Calculated properties

At the LDA level, NbRhNi (space group P6₃/mmc) shows a density of states within about 0.2 eV of the Fermi level of 0.566 states/eV per atom.
According to LDA, Mn₆N (space group P3̄1m) has a density of states within about 0.2 eV of the Fermi level of 1.036 states/eV per atom.
According to HSE06, Mg₂GaSi (space group Amm2) (-2.25% uniaxial strain along [100]) has a density of states within about 0.2 eV of the Fermi level of 0.157 states/eV per atom, a mean Fermi velocity of 10.43 10⁵ m/s, an energy relative to the unstrained cell of 3.768 meV/atom and a uniaxial stress, positive in tension of -2.898 GPa.
At the OFR2 level, Y2Ru3Cu (space group R-3m) shows a density of states within about 0.2 eV of the Fermi level of 1.018 states/eV per atom.
At the vdW-DF-cx level, Ta₂WRh (space group Fm3̄m) shows a density of states within about 0.2 eV of the Fermi level of 0.921 states/eV per atom, a mean Fermi velocity of 3.618 10⁵ m/s, a shear modulus (Hill average) of 102.9 GPa, a Young's modulus (Hill average) of 273.0 GPa, an elastic constant C11 of 387.4 GPa and an elastic constant C12 of 200.8 GPa.
According to r2SCAN, ScZnGaSi (space group Pmmm) (on the lattice of ScZnGaAl) has a density of states within about 0.2 eV of the Fermi level of 0.408 states/eV per atom, a Drude plasma energy (mean over directions) of 6.716 eV and a resistivity times mean free path, ρλ (mean over directions) of 9.843 10⁻¹⁶ Ω m².
According to PBEsol, HfRuCoAl (space group F4̄3m) has a density of states within about 0.2 eV of the Fermi level of 0.114 states/eV per atom, a shear modulus (Hill average) of 108.9 GPa, a Young's modulus (Hill average) of 277.6 GPa, an elastic constant C11 of 361.6 GPa, an elastic constant C12 of 126.8 GPa and an elastic constant C44 of 103.6 GPa.
At the PBEsol level, Y₂Sc₂Si₂N (space group I4/mmm) (on the lattice of Y2Sc2Ge2N) shows a density of states within about 0.2 eV of the Fermi level of 0.798 states/eV per atom.
According to LAK, Ru₇Pd (space group Im3̄m) has a density of states within about 0.2 eV of the Fermi level of 2.023 states/eV per atom.
According to WC, MgMoRh₂ (space group P4/mmm) has a density of states within about 0.2 eV of the Fermi level of 0.699 states/eV per atom.
At the r2SCAN level, K₂Ag₄BiAs (space group Pmm2) shows a density of states within about 0.2 eV of the Fermi level of 0.083 states/eV per atom.
According to PBEsol, TlGe₂Sb (space group I4̄2d) has a density of states within about 0.2 eV of the Fermi level of 0.118 states/eV per atom, a shear modulus (Hill average) of 20.54 GPa, a Young's modulus (Hill average) of 53.29 GPa, an elastic constant C11 of 62.09 GPa, an elastic constant C12 of 34.87 GPa and an elastic constant C13 of 34.51 GPa.
According to vdW-DF-cx, Mn₂CoB₂ (space group Cmmm) has a density of states within about 0.2 eV of the Fermi level of 0.712 states/eV per atom, a spin polarisation near the Fermi level of -29.68 % and a largest spin moment on one atom of 2.050 μB.
At the LDA level, MoReSi (space group P6̄2m) shows a density of states within about 0.2 eV of the Fermi level of 0.498 states/eV per atom.
At the HSE06 level, Hf₂TiVN (space group P4/mmm) (on the lattice of Hf2TiTaN) shows a density of states within about 0.2 eV of the Fermi level of 0.382 states/eV per atom, a spin polarisation near the Fermi level of -17.03 % and a largest spin moment on one atom of 2.626 μB.
According to TASK, PbMoF₆ (space group R3̄m) (on the lattice of BaMoF6) has a density of states within about 0.2 eV of the Fermi level of 1.036 states/eV per atom, a spin polarisation near the Fermi level of 100 % and a largest spin moment on one atom of 1.872 μB.
At the rev-vdW-DF2 level, Ti2As3S (space group P4mm) (remark: doubtful) shows a density of states within about 0.2 eV of the Fermi level of 0.339 states/eV per atom.
According to r²SCAN-L, VTaC₂ (space group R3̄m) has a density of states within about 0.2 eV of the Fermi level of 0.429 states/eV per atom and a mean Fermi velocity of 4.654 10⁵ m/s.
At the rev-vdW-DF2 level, Ga₃SbNAs₃ (space group Pmm2) shows a density of states within about 0.2 eV of the Fermi level of 0.454 states/eV per atom.
According to optB86b-vdW, Ta3Pt4 (space group I4/mmm) has a density of states within about 0.2 eV of the Fermi level of 0.485 states/eV per atom.
According to vdW-DF2, Li₃IrO₄ (space group Cmmm) (remark: not the ground state) has a density of states within about 0.2 eV of the Fermi level of 0.159 states/eV per atom, a spin polarisation near the Fermi level of -53.33 % and a largest spin moment on one atom of 0.926 μB.
At the TASK level, Ti₄O (space group Pm3̄m) shows a density of states within about 0.2 eV of the Fermi level of 0.649 states/eV per atom.
At the r²SCAN+SOC level, IrPdCuAl (space group F4̄3m) shows a density of states within about 0.2 eV of the Fermi level of 0.372 states/eV per atom.
At the HSE06 level, Ti₂NbCu₃ (space group P6̄m2) shows a density of states within about 0.2 eV of the Fermi level of 0.778 states/eV per atom.